{"formula": "InSiS3", "sg": "C2/m", "xc": "r2SCAN+rVV10", "C11 [GPa]": 76.0, "C12 [GPa]": 16.3, "C13 [GPa]": 22.1, "C22 [GPa]": 134, "C23 [GPa]": 14.7, "C33 [GPa]": 32.3}
{"formula": "Rb2MnCl2F4", "sg": "#139", "xc": "r2SCAN+U", "Mn–F nearest-neighbor distance [Å]": 1.81, "Mn–Cl nearest-neighbor distance [Å]": 2.29, "Rb–F nearest-neighbor distance [Å]": 3.16}
{"formula": "strontium stannate (SrSnO3)", "sg": "#15", "xc": "r2SCAN", "remark": "elastically unstable", "C44 [GPa]": 51.9, "C55 [GPa]": 44.7, "C66 [GPa]": -17.3, "C15 [GPa]": -8.6, "C25 [GPa]": -15.5, "C35 [GPa]": 7.5}
{"formula": "Y8Ge5Bi", "sg": "#82", "xc": "r2SCAN", "average volume of yttrium atoms by Bader partitioning [Å³]": 17.4, "average volume of germanium atoms by Bader partitioning [Å³]": 35.5, "average volume of bismuth atoms by Bader partitioning [Å³]": 40.8}
{"formula": "Y8Ga3Te4S", "sg": "#166", "xc": "r2SCAN+rVV10", "Y 4d partial density of states at the Fermi level per eV per Y atom": 0.55, "Ga 4s partial density of states at the Fermi level per eV per Ga atom": 0.002, "Ga 4p partial density of states at the Fermi level per eV per Ga atom": 0.60, "Te 5s partial density of states at the Fermi level per eV per Te atom": 0.004, "Te 5p partial density of states at the Fermi level per eV per Te atom": 0.067, "S 3p partial density of states at the Fermi level per eV per S atom": 0.019}
{"formula": "Sr3Al2WO9", "sg": "#164", "xc": "r2SCAN", "energy separation between the two highest valence bands [eV]": 0.06}
{"formula": "SrCaMnTiO6", "sg": "#99", "xc": "r2SCAN+U", "C11 [GPa]": 357, "C12 [GPa]": 111, "C13 [GPa]": 102, "C33 [GPa]": 312, "C44 [GPa]": 112, "C66 [GPa]": 121}
{"formula": "Rb2NaMgF6", "sg": "Fm-3m", "xc": "r2SCAN", "volume per atom [Å³/atom]": 15.1}
{"formula": "K4Ce3DyS8", "sg": "#166", "xc": "r2SCAN+rVV10", "magnetic moment at the cerium sites with the 4f moments of dysprosium omitted [Bohr magnetons]": 0.99}
{"formula": "silica (SiO2)", "sg": "#33", "xc": "r2SCAN", "energy separation between the two highest valence bands [eV]": 0.00}
{"formula": "BiCuO(AsO4)", "sg": "#2", "xc": "r2SCAN", "calculated band gap [eV]": 1.48}
{"formula": "La2AuInTe5", "sg": "Cmc21", "xc": "r2SCAN+rVV10", "rate of change of the band gap with pressure [meV/GPa]": 22.5, "calculated dE_g/d ln V [eV]": -1.09, "calculated change in the smallest direct energy gap per unit volumetric strain [eV]": -1.11, "hydrostatic bulk modulus [GPa]": 48.7}